reactant complex of the gas-phase abstraction Ru(C2H5)Cp(CO)2 + H → Ru(CH3CH)Cp(CO)2 + H2, doublet by ωB97X-D3(BJ) -> entropy at 298 K and 1 bar relative to the separated reactants -66.3 J/(mol K), total Hirshfeld charge on the first reactant's atoms -0.02 e, net spin population on the first reactant's atoms 0.03
intermediate of the gas-phase ligand exchange RhCl(CO)2 + Al(N(CH3)2)3 → Rh(N(CH3)2)(CO)2 + Al(N(CH3)2)2Cl, singlet, with both the old and the new bonds by ωB97X-D3(BJ) -> entropy at 298 K and 1 bar relative to the separated reactants -198.5 J/(mol K), total Hirshfeld charge on the first reactant's atoms 0.08 e
reaction intermediate of PtCl2(CO)2(g) + Si2H6(g) → Pt(SiH3)Cl(CO)2(g) + SiH3Cl(g), singlet, whose only reacting bonds are the old Pt-Cl and the new Pt-Si by ωB97X-D3(BJ) -> entropy at 298 K and 1 bar relative to the separated reactants -147.1 J/(mol K), Pt-Si distance (additional bond between the two reactants) 2.37 Å, Pt-Si Mayer bond order (additional bond between the two reactants) 0.73, Cl-Si distance (additional bond between the two reactants) 4.80 Å, Cl-Si Mayer bond order (additional bond between the two reactants) 0.15, total Hirshfeld charge on the first reactant's atoms 0.04 e
gas-phase oxidative-addition intermediate (reactants Pt(CH$_{3}$)$_{2}$ + N$_{2}$H$_{4}$, product Pt(CH$_{3}$)$_{2}$(NH$_{2}$)$_{2}$), singlet, with both the old and the new bonds by ωB97X-D3(BJ) -> entropy at 298 K and 1 bar relative to the separated reactants -158.4 J/(mol K), total Hirshfeld charge on the first reactant's atoms -0.29 e
reactant complex (RC) for the ligand-exchange reaction TiF$_{4}$ + Al(CH$_{3}$)$_{2}$Cl → TiClF$_{3}$ + Al(CH$_{3}$)$_{2}$F in the gas phase, singlet by ωB97X-D3(BJ) -> entropy at 298 K and 1 bar relative to the separated reactants -171.5 J/(mol K), Ti-C distance (additional bond between the two reactants) 2.24 Å, Ti-C Mayer bond order (additional bond between the two reactants) 0.71, total Hirshfeld charge on the first reactant's atoms -0.09 e
intermediate of the gas-phase silylation Pt(CH3)2(cod) + SiH4 → Pt(SiH3)(CH3)(cod) + CH4, singlet, whose only reacting bonds are the old Pt-C and the new Pt-Si; cod: 1,5-cyclooctadiene by ωB97X-D3(BJ) -> entropy at 298 K and 1 bar relative to the separated reactants -147.8 J/(mol K), Pt-H distance (additional bond between the two reactants) 1.61 Å, Pt-H Mayer bond order (additional bond between the two reactants) 0.73, total Hirshfeld charge on the first reactant's atoms 0.18 e
reactant-complex minimum on the gas-phase potential energy surface for MoOF$_{4}$ + HOSiH$_{2}$OSiH$_{2}$OH → MoO(OSiH$_{2}$OSiH$_{2}$OH)F$_{3}$ + HF, singlet; second reactant: a molecular model of a pair of neighbouring silanols; surface modeled: silica by ωB97X-D3(BJ) -> entropy at 298 K and 1 bar relative to the separated reactants -176.9 J/(mol K), total Hirshfeld charge on the first reactant's atoms -0.07 e
intermediate of the gas-phase silylation Rh(acac)(cod) + SiH4 → Rh(SiH3)(cod) + Hacac, singlet, whose only reacting bonds are the old Rh-O and the new Rh-Si; Hacac: acetylacetone (enol), acac: acetylacetonate, cod: 1,5-cyclooctadiene by ωB97X-D3(BJ) -> entropy at 298 K and 1 bar relative to the separated reactants -138.2 J/(mol K), Rh-H distance (additional bond between the two reactants) 1.56 Å, Rh-H Mayer bond order (additional bond between the two reactants) 0.76, total Hirshfeld charge on the first reactant's atoms 0.19 e
reactant complex of the gas-phase reaction Si(CH3)3(NHSi(CH3)3) + Si(O)(OSiH3)3 → Si(CH2)(CH3)2(NHSi(CH3)3) + Si(OH)(OSiH3)3, doublet; second reactant: a molecular model of a non-bridging oxygen, which is an Si-O radical; surface modeled: silica by ωB97X-D3(BJ) -> entropy at 298 K and 1 bar relative to the separated reactants -225.8 J/(mol K), N-O distance (additional bond between the two reactants) 2.16 Å, N-O Mayer bond order (additional bond between the two reactants) 0.34, total Hirshfeld charge on the first reactant's atoms 0.34 e, net spin population on the first reactant's atoms 0.54
reactant complex for HfCl$_{4}$ + cyclo[OSiH$_{2}$OSiH$_{2}$OSiH$_{2}$] → Hf(OSiH$_{2}$OSiH$_{2}$OSiH$_{2}$Cl)Cl$_{3}$ in the gas phase, singlet; second reactant: a molecular model of a siloxane ring of three Si; surface modeled: silica by ωB97X-D3(BJ) -> entropy at 298 K and 1 bar relative to the separated reactants -150.2 J/(mol K), total Hirshfeld charge on the first reactant's atoms -0.09 e
reactant complex of the gas-phase reaction HN(CH3)2 + Si(OH)(OSiH3)3 → H2O + Si(OSiH3)3(N(CH3)2), singlet; second reactant: a molecular model of a lone silanol; surface modeled: silica by ωB97X-D3(BJ) -> entropy at 298 K and 1 bar relative to the separated reactants -186.9 J/(mol K), total Hirshfeld charge on the first reactant's atoms 0.09 e
reactant complex of the gas-phase reaction Hf(CH3)2Cp2 + Si(O)(OSiH3)2 → Hf(OSi(CH3)(OSiH3)2)(CH3)Cp2, singlet; second reactant: a molecular model of a silanone, which is an Si=O; surface modeled: silica by ωB97X-D3(BJ) -> entropy at 298 K and 1 bar relative to the separated reactants -201.9 J/(mol K), total Hirshfeld charge on the first reactant's atoms 0.53 e
reactant-complex minimum on the gas-phase potential energy surface for HF + Si(NH$_{2}$)(OSiH$_{3}$)$_{3}$ → NH$_{3}$ + SiF(OSiH$_{3}$)$_{3}$, singlet; second reactant: a molecular model of an amino group on oxide; surface modeled: silicon oxynitride by ωB97X-D3(BJ) -> entropy at 298 K and 1 bar relative to the separated reactants -148.2 J/(mol K), total Hirshfeld charge on the first reactant's atoms -0.08 e
the reactant complex of the gas-phase protolysis SiBr4 + N2H4 → SiBr3NHNH2 + HBr, singlet by ωB97X-D3(BJ) -> entropy at 298 K and 1 bar relative to the separated reactants -161.6 J/(mol K), total Hirshfeld charge on the first reactant's atoms -0.26 e
pre-reaction complex of the gas-phase protolysis TaF$_{5}$ + (CH$_{3}$)$_{3}$CNH$_{2}$ → Ta((CH$_{3}$)$_{3}$CNH)F$_{4}$ + HF, singlet by ωB97X-D3(BJ) -> entropy at 298 K and 1 bar relative to the separated reactants -173.4 J/(mol K), total Hirshfeld charge on the first reactant's atoms -0.30 e
product complex of the gas-phase protolysis Ni(CH2CHCH2)Cp + HCl → NiCpCl + CH3CHCH2, singlet by ωB97X-D3(BJ) -> entropy at 298 K and 1 bar relative to the separated reactants -135.3 J/(mol K), total Hirshfeld charge on the first reactant's atoms 0.27 e
the reactant complex of the gas-phase reaction Si(CH3)2(N(CH3)2)2 + Si(OH)(CH3)(OSiH3)2 → Si(CH3)(OSiH3)2(OSi(CH3)2(N(CH3)2)) + HN(CH3)2, singlet; second reactant: a molecular model of a silanol beside a methyl; surface modeled: a low-k organosilicate by ωB97X-D3(BJ) -> entropy at 298 K and 1 bar relative to the separated reactants -206.3 J/(mol K), total Hirshfeld charge on the first reactant's atoms 0.15 e
ScCl$_{3}$···CH$_{3}$OH precursor complex on the gas-phase protolysis pathway to Sc(CH$_{3}$O)Cl$_{2}$ + HCl, singlet by ωB97X-D3(BJ) -> entropy at 298 K and 1 bar relative to the separated reactants -134.5 J/(mol K), total Hirshfeld charge on the first reactant's atoms -0.32 e
the reactant complex of the gas-phase oxidative addition Co(CO)3 + N2H4 → Co(NH2)2(CO)3, doublet by ωB97X-D3(BJ) -> entropy at 298 K and 1 bar relative to the separated reactants -141.9 J/(mol K), total Hirshfeld charge on the first reactant's atoms -0.23 e, net spin population on the first reactant's atoms 0.98
reactant complex of the gas-phase oxidative addition Pt(CH3)2(cod) + HCl → PtH(CH3)2(cod)Cl, singlet; cod: 1,5-cyclooctadiene by ωB97X-D3(BJ) -> entropy at 298 K and 1 bar relative to the separated reactants -125.1 J/(mol K), total Hirshfeld charge on the first reactant's atoms 0.07 e
post-reaction complex of the ligand exchange AlH(CH$_{3}$)$_{2}$ + Zn(C$_{2}$H$_{5}$)$_{2}$ → AlH(C$_{2}$H$_{5}$)(CH$_{3}$) + Zn(C$_{2}$H$_{5}$)(CH$_{3}$) in the gas phase, singlet by ωB97X-D3(BJ) -> entropy at 298 K and 1 bar relative to the separated reactants -180.0 J/(mol K), Al-Zn distance (additional bond between the two reactants) 2.52 Å, Al-Zn Mayer bond order (additional bond between the two reactants) 0.20, H-Zn distance (additional bond between the two reactants) 1.68 Å, H-Zn Mayer bond order (additional bond between the two reactants) 0.61, total Hirshfeld charge on the first reactant's atoms -0.04 e
product complex of the gas-phase reaction CH3C(O)OH + Si(OH)3(Si(OH)3) → SiH(OH)3 + Si(OH)3(OC(O)(CH3)), singlet; second reactant: a molecular model of an oxygen vacancy, which is an Si-Si bond; surface modeled: silica by ωB97X-D3(BJ) -> entropy at 298 K and 1 bar relative to the separated reactants -177.4 J/(mol K), total Hirshfeld charge on the first reactant's atoms -0.23 e
reactant complex of the gas-phase ligand exchange Si(CH3)3(N(CH3)2) + SiH2Cl2 → SiCl(CH3)3 + SiH2ClN(CH3)2, singlet by ωB97X-D3(BJ) -> entropy at 298 K and 1 bar relative to the separated reactants -193.0 J/(mol K), total Hirshfeld charge on the first reactant's atoms 0.19 e
MoCl$_{5}$···H$_{2}$O$_{2}$ precursor complex on the gas-phase protolysis pathway to Mo(OOH)Cl$_{4}$ + HCl, doublet by ωB97X-D3(BJ) -> entropy at 298 K and 1 bar relative to the separated reactants -162.6 J/(mol K), total Hirshfeld charge on the first reactant's atoms -0.10 e, net spin population on the first reactant's atoms 1.00